| Crystal | Symmetry | System | Theory | Remark | Result |
|---|---|---|---|---|---|
| amorphous 1:4:1 indium-gallium-zinc oxide | - | Ga atom (neighbours O at 1.87, 1.88, 1.91, 1.94 and 2.30 Å; nearest metal Zn at 2.98 Å; 2.84 Å from the defect) at interstitial H (charge +1; as a hydroxyl; nearest metals Ga at 2.3 Å, In at 2.5 Å, In at 2.5 Å, Ga at 2.6 Å and Ga at 2.8 Å) | r²SCAN | not checked against measurements; a learned potential made the glass; without the cell's charged background, about 0.2 eV higher per unit of positive charge; with the core hole its sign may differ | initial-state gallium 1s core-electron binding energy minus its mean value in the film without defects 0.48 eV; initial-state Ga 1s core-level binding energy shift relative to the same atom in the defect-free structure 0.48 eV |
| amorphous InGaO_x (In/Ga = 2/1) | - | O atom (bonded to 4 In; 3.57 Å from the defect) at an O vacancy holding one H (charge +1; as H on metal; the missing O was bonded to 2 In and 2 Ga; nearest metals Ga at 1.8 Å, In at 2.2 Å, Ga at 2.3 Å, In at 2.4 Å and Ga at 3.4 Å) | r²SCAN | such values missed their lab check; a learned potential made the glass; the structure isn't a minimum in HSE06 | ¹⁷O quadrupole coupling constant (C_Q) -2.78 MHz; electric-field-gradient (EFG) asymmetry η 0.74 |
| diffusive transport of silicon along the Cu(111)/TiN(111) coincidence interface (TiN terminated by N) | - | 4:3 surface unit cells, twist angle 30°, in-plane strain in TiN of -2.4% and -2.4% | RPBE | the same calculation in r2SCAN missed its lab check; an idealized interface | activation energy for migration of the Si–vacancy pair on Cu sites along [-101] 0.66 eV; activation energy for migration of the Si–vacancy pair on Cu sites along [1-21] 0.66 eV |
| bare NiSi(010), in the setting Pnma, whose b is the shortest axis | - | N atom (bonded to C and W, and to Si of the surface) of intact adsorbed W(NtBu)2(NMe2)2, coverage 0.44 per nm² | r²SCAN+rVV10 | the thin slab distorts; the surface is metastable, as it has a lower form; partly dissociated, with a bond stretched by over 18% | bonded N–C distance 1.52 Å; bonded N–W distance 1.99 Å; r(N_ads–Si_surf) 1.79 Å; vertical offset Δz from the highest non-H atom of the pre-adsorption surface 2.0 Å |
| zinc-blende silicon carbide | - | point defect Mn_i, charge +1, defect conc. 1E20 cm-3, w/o free-carrier scattering | HSE06 (partly with r²SCAN force constants) + T-matrix and Boltzmann transport | the same calculation in r2SCAN missed its lab check on dopants that give free carriers; the defect's scattering is probably a little low; may not be converged in the phonon mesh | lattice thermal conductivity at 300 K with a boundary scattering length of 20 nm 30.4 W m⁻¹ K⁻¹; lattice thermal conductivity at 300 K with a boundary scattering length of 100 nm 69.9 W m⁻¹ K⁻¹; lattice thermal conductivity at 300 K with a boundary scattering length of 1000 nm 133 W m⁻¹ K⁻¹ |
| GaN (gallium nitride) | - | (S_N–Li_Ga) defect complex, spin-polarized, total moment 2 μB at charge state +1 and 1 μB at charge state 0 | HSE | such energies were too low in their lab check | vertical emission energy for radiative electron capture at charge state +1 2.15 eV; vertical optical transition energy for hole ionization at q = +1 1.06 eV |
| excess Ni atom in non-crystalline AlN | - | q = -1, midgap Fermi level, mean over the most stable site in each supercell | r²SCAN+rVV10 on r²SCAN geometries | not checked against measurements; a learned potential made the glass; charge or spin leaves the guest in some cells | incorporation energy with respect to bulk Ni 1.97 eV; solution energy relative to an isolated Ni atom -2.88 eV |
| H transfer from HCOOH* to hfac* to form Hhfac* and HCOO* on the Ir(100) surface | - | Hhfac: hexafluoroacetylacetone (enol), hfac: hexafluoroacetylacetonate | rev-vdW-DF2 | - | breaking O-H bond distance at the TS 1.23 Å; r(O···H) of the newly forming bond in the transition structure 1.20 Å; absolute value of the transition-state imaginary frequency, frozen slab 856 cm^-1; total net Bader charge of the adsorbed species in the TS geometry -1.19 e; zero-point energy contribution to the forward activation barrier -0.10 eV |
| (0001) face of bare titanium | - | ordered monolayer of the amine C12H27N (R-NH2 → RNH2*, R = dodecyl), 5.39 × 10¹⁴ molecules/cm², 2 per cell | optB88-vdW on rev-vdW-DF2 geometries | not checked against measurements; r2SCAN+rVV10's magnetism here may be an artefact; without spin, though the layer may be magnetic | energy change per molecule on reaction of the gas with the uncoated surface (negative if energy is released) -2.32 eV |
| amorphous InGaZnO4 quenched at 270 K/ps | - | In atom (with a share of the trapped electrons; neighbours O at 2.16, 2.22, 2.23 and 2.34 Å; nearest metal Zn at 2.61 Å; 1.88 Å from the defect) at an O vacancy with one H 3.6 Å away (charge -1; as H on metal; the missing O was bonded to 2 In and 1 Ga; the metals nearest to the vacant site are Zn at 1.5 Å, In at 1.9 Å, Zn at 2.1 Å, Zn at 2.6 Å and Ga at 3.0 Å) | r²SCAN ΔSCF | not checked against measurements; a learned potential made the glass; metals trap two of the electrons, and in HSE06 such forms are almost never as stable as charge +1; includes a lasting rearrangement of the glass; without the cell's charged background, about 0.2 eV higher per unit of positive charge | In 3d chemical shift in binding energy, referenced to the average of all In sites in the defect-free film -0.10 eV |
| the aqueous equilibrium [RuI(H2O)5]²⁺ + I⁻ ⇌ [RuI2(H2O)4]⁺ + H2O | - | - | LC-ωPBE-D3(BJ)/SMD//B3LYP-D4 with no outer waters | the same calculation in ωB97M-V/SMD missed its lab check; the method's mean absolute error on like measurements is 10.4 log units | log K for binding at 25 °C 9.4 |
| single H atom adsorbed on Al(100) | - | - | r²SCAN+rVV10 | - | d(ad–Al), shortest, most stable site 1.77 Å; adatom z coordinate at its ground-state site, with the clean surface's topmost atom at z = 0 1.04 Å; absolute Hirshfeld spin moment of the adatom at its most stable site 0.00 Bohr magnetons |
| alpha-alumina | R-3c | point defect Ta_i, lowest formation energy configuration for each q | DD-r²SCAN | the same atoms are lower as another defect; a doubtful state; the supercell may bias an open shell's anisotropy; not checked against measurements | change in formation energy per unit tensile biaxial strain in the (001) plane for charge state +4 with the Fermi level at the valence band maximum -212 meV/%; ∂E_form/∂ε for [100] uniaxial loading with free lateral relaxation, tensile strain positive, charge +4, Fermi energy at the VBM -75 meV/% |
| HfB2 | P6/mmm | Ti migration by the vacancy mechanism, on Hf's site, paired with a vacancy of Hf, rich limits set by the pure elements or spontaneous vacancies, ignoring other compounds | RPBE on r²SCAN geometries | the same calculation in r2SCAN missed its lab check; may not be converged with the cell's size; diffusion in real samples may be far faster | Q with thermal equilibrium vacancies (Hf-rich limit) 10.35 eV; Q with thermal equilibrium vacancies (B-rich limit) 7.42 eV |
| amorphous InGaO_x (In/Ga = 1/2) | - | O atom (bonded to 1 In and 2 Ga; to 2 In and 1 Ga without the defect; 1.58 Å from the defect) at an O vacancy (charge +2; the missing O was bonded to 2 Ga; nearest metals Ga at 1.9 Å, Ga at 2.7 Å, Ga at 2.8 Å, In at 2.8 Å and Ga at 3.1 Å) | LAK on r²SCAN geometries | such values missed their lab check; a learned potential made the glass | ¹⁷O quadrupole coupling constant (C_Q) 4.53 MHz |
| MgO (magnesium oxide) | - | (V_Mg–Na_Mg) defect complex, charge 0, spin 3/2, about Cs symmetry, nucleus: O with 6 Mg at 2.07 to 2.14 Å, 2.8 Å from the atom with the most spin | DD-PBE0 on HSE06 geometries | - | ¹⁷O hyperfine coupling (Axx + Ayy + Azz)/3 -2.64 MHz; anisotropic ¹⁷O hyperfine coupling constant b (A∥ = a + 2b) -3.08 MHz; ¹⁷O quadrupole coupling constant -1.01 MHz; net spin within the atom's Voronoi cell 0.051 electrons |
| surface obtained by adding 3.6 N atoms per nm² to bare Mo(110) | - | recoil ejection of N from the surface, 7.295 eV N recoil perpendicular to and away from the surface, outermost site, 3 N–Mo surface bonds, cell area 0.84 nm², 0 K, one run | r²SCAN molecular dynamics | - | outward z-displacement of N at time 5.59 fs 0.53 Å; outward z-displacement of N at time 12.78 fs 1.06 Å; outward z-displacement of N at time 24.02 fs 1.58 Å; outward z-displacement of N at time 40.22 fs 2.07 Å; outward z-displacement of N at time 59.87 fs 2.52 Å |
| amorphous InZnO_x (In/Zn = 5/1) | - | In atom (bonded to 5 O; 3.80 Å from the defect) at an O vacancy (charge +2; the missing O was bonded to 3 In; nearest metals In at 2.2 Å, In at 2.4 Å, In at 2.7 Å, Zn at 2.9 Å and In at 3.4 Å) | LAK on r²SCAN geometries | such values missed their lab check, which had only other elements; a learned potential made the glass | ¹¹⁵In NMR quadrupolar coupling parameter C_Q 118 MHz |
| surface-fluorinated monoclinic HfO2(-111) (F coverage: 18.3 atoms/nm²) | - | ligand transfer F* + AlCl(CH3)2 → Cl* + AlF(CH3)2, which hands Cl to a top Hf atom (originally bonded to 5 F and 3 O), 1.31 nm² slab cell | r²SCAN+rVV10 | not checked against measurements; the starting site has a lower form; the surface is metastable, as it has a lower form | energy of the lowest-energy bound state located relative to the separated reactants -1.73 eV |
| [Ru(C3H4N2)2(OH)(H2O)3]²⁺(aq) | - | octahedral, doublet, ligand bound by 2 ring N, protonated at ring N ×2; ligand, in any protonation state: imidazole | ωB97M-V/SMD//B3LYP-D4 with no outer waters | - | lowest Wiberg bond order from Ru to the ligand's ring N 0.48; highest Wiberg bond order from Ru to the ligand's ring N 0.50; Ru-OH bond order (Wiberg) 0.77; min. Ru–O(aqua) Wiberg bond order (WBO) 0.25; maximum ruthenium–water bond order (Wiberg) 0.27 |
| a regular O atom near the interface of GeO2 on Ge(001) | - | 0.6 Å into the amorphous GeO2 from interface 1, total charge +1, reaction: H in a bond of the channel → H on the interface's O | HISS + transition-state theory with a kT/h prefactor | one path at one site in one model; an end point may not be fully relaxed; more than one step, with one saddle converged; the path dips below its start; the reactants have a lower arrangement; not checked against measurements | log10(k_forward [s⁻¹]), ZPE included, at 125 °C 2.2; log10(k_forward [s⁻¹]), ZPE included, at 400 °C 6.8 |
| SnF4(001) slab | - | reaction Sn(OCH3)3* + F* + Si(CH3)3(OCH3)(g) → Sn(OCH3)4* + SiF(CH3)3(g) at a top Sn atom (originally bonded to 6 F), 1.65 nm² slab cell | rev-vdW-DF2//r²SCAN+rVV10 | not checked against measurements; a state may be metastable | ΔE_rxn for the ligand-uptake step -0.02 eV |
| gas-phase dissociative ionization e⁻ + MgCp(SiMe3) → MgCp⁺ + SiMe3 + 2 e⁻ | - | - | ωB97M-V//ωB97X-D3(BJ) | not checked against measurements | Eth (thermochemical, 0 K) 9.03 eV |
| neutral aqueous hydrolysis of Si(OH)F2–OSiH3 (a cluster mimicking SiO2) at the Si–O bond | - | 1 extra explicit H2O, pure water, associative mechanism | ωB97M-V/SMD//B3LYP-D4 | this method missed its lab check; the change with temperature is unreliable | free energy of activation ΔG_act (80 °C, max. rise from reactants or any prior minimum) 72.1 kJ mol⁻¹; log10 of the pseudo-first-order Eyring rate constant per bond in s⁻¹ at 80 °C in pure water 2.2; free energy of activation ΔG_act (160 °C, max. rise from reactants or any prior minimum) 84.6 kJ mol⁻¹; log10 of the pseudo-first-order Eyring rate constant per bond in s⁻¹ at 160 °C in pure water 2.8 |
| bixbyite indium oxide | - | point defect Ru_In, charge +1, spin 1, on the In site with 6 O at a mean 2.18 Å, about Ci symmetry, nucleus: O with 1 Ru at 2.05 Å and 3 In at 2.19 to 2.25 Å, 2.05 Å from the atom with the most spin, mean of 2 alike | HSE | - | principal component of A(¹⁷O) with the smallest absolute value 1.24 MHz; oxygen-17 hyperfine interaction tensor eigenvalue with the middle absolute value 3.99 MHz; principal component of A(¹⁷O) with the largest absolute value -5.56 MHz; core correction A1c to the ¹⁷O Fermi-contact hyperfine coupling 0.55 MHz |
| O vacancy with added 2 H near the interface of SiO2 on 4H-SiC(11-20) | - | within non-crystalline SiO2, 0.6 Å from interface no. 1 | TASK | one site in one model; one charge is only metastable; the passivant doesn't stay bonded at the defect; a nearby site is lower; a lower state of another sort isn't counted; the defect moves or rebonds away from this site; the same calculation in HSE06 missed its lab check | thermodynamic transition level ε(+2/+1) relative to the 4H-SiC valence band maximum -1.26 eV |
| amorphous In-Zn oxide (In:Zn = 2:1) | - | O atom (bonded to 3 In and 1 Zn; 3.46 Å from the defect) at interstitial H (charge -1; as H on metal; nearest metals Zn at 1.8 Å, In at 1.9 Å, Zn at 2.3 Å, Zn at 2.9 Å and In at 3.5 Å) | HSE06 on r²SCAN geometries | such values missed their lab check; a learned potential made the glass; usually not the lowest form at this charge | ¹⁷O quadrupole coupling constant (C_Q) 1.75 MHz |
| clean (111) surface of copper | - | surface Cu atom (bonded to 9 Cu, and to O of the adsorbate; level with the adsorbate-free surface's top heavy atom; one of 5 alike) beside reacted HNO3 (split into NO2 (on Cu) and OH (on Cu)), coverage 1.14 × 10¹⁴ cm⁻² | r²SCAN on r²SCAN+rVV10 geometries | other products may be lower | net Bader charge of the copper atom in the ground state 0.20 e; Bader charge of Cu with the core hole (hole charge included) 0.69 e; peak-to-peak variation of the initial-state copper 2p3/2 shift among like atoms 0.35 eV |
| crystalline Ni | Fm-3m | etch reaction Ni(s) + 2 HCl(g) + 2 CO(g) → NiCl2(CO)2(g) + H2(g) | rev-vdW-DF2//r²SCAN+rVV10 | not checked against measurements | overall reaction energy per atom removed -0.87 eV |
| the gas-phase dissociative ionization e⁻ + Pt(CO)2(NCMe) → Pt(CO)(NCMe)⁺ + CO + 2 e⁻ | - | NCMe: acetonitrile | r²SCAN-D4//ωB97X-D3(BJ) | not checked against measurements | Eth (thermochemical, 0 K) 9.05 eV |
| Co diffusion along the coincidence interface of Ir(111) with Ti-terminated TiN(111) | - | matched at 16:13 surface cells, rotated by 13.9°, TiN strained by 0.8% and 0.8% | GGA-PBEsol | the same calculation in r2SCAN missed its lab check; an idealized interface | segregation energy, E_seg, with respect to the most stable bulk site in Ir (negative for attraction) -0.15 eV |
| Pd on 1L 1T-PtSe2 (one adsorbed atom) | - | unreacted with the surface | rev-vdW-DF2 | the same calculation in r2SCAN+rVV10 missed its lab check | binding energy relative to the free atom (positive = bound) 2.46 eV |